| compound | case | theory | remark | surface stress along the cell's 6.08 Å edge (positive if tensile) [N/m] | surface stress perpendicular to the cell's 6.08 Å edge (positive if tensile) [N/m] | magnitude of the shear surface stress along the cell's 6.08 Å edge [N/m] |
|---|---|---|---|---|---|---|
| β-Ga2O3 film (C2/m phase, (-201) orientation, free-standing, 6 cation layers) | planes indexed in a 12.2 × 3.0 × 5.8 Å lattice, (2×1) surface mesh, loading of 2 HCl/45 Å² on each face | r²SCAN+rVV10 | not checked against measurements | -0.88 | 0.57 | 0.00 |